Simulation summary

Crystal & Theory & Remark & Zn-C distance in the transition state (breaking bond) [Å] & Magnitude of the transition state's imaginary frequency (rigid slab) [cm-1] & Net Bader charge on the adsorbate in the transition state [e] & Zero-point correction to the forward barrier [eV] \\
\hline
Zn(C2H5)2* → Zn(C2H5)* + C2H5* on Pt(111) & rev-vdW-DF2 & it probably has a faster way to split; the saddle is mainly another motion than the bond's breaking & 2.12 & 49 & 0.49 & -0.01 \\